Within DFT-r2SCAN, O_i in a-In-Ga-Zn-O (In:Ga:Zn = 1:3:2) (charge -1, with O bonded to In at 2.12 Å, Ga at 2.22 Å, In at 2.26 Å) (remark: a learned potential made the glass) is found to have an AIM charge q(O) of that atom of -0.93 e. Within DFT-r2SCAN, interstitial O in amorphous In-Ga oxide (In:Ga = 3:1) (charge -1, with O bonded to Ga at 2.02 Å, In at 2.24 Å, In at 2.38 Å) (remark: a learned potential made the glass) is found to have an AIM charge q(O) of that atom of -0.94 e. Within DFT-r2SCAN, interstitial oxygen in amorphous indium zinc oxide (In:Zn = 1:5) (Q = -1, O coordination: 1 × Zn at 1.96 Å, 2 × In at 2.05, 2.16 Å) (remark: a learned potential made the glass; a lower form of another sort isn't counted) is found to have an AIM charge q(O) of that atom of -1.12 e. Within DFT-r2SCAN, O_i in a-In-Ga-Zn-O (In:Ga:Zn = 5:1:3) (Q = -1, O coordination: 1 × Zn at 2.02 Å, 2 × In at 2.24, 2.32 Å) (remark: a learned potential made the glass) is found to have an AIM charge q(O) of that atom of -0.96 e.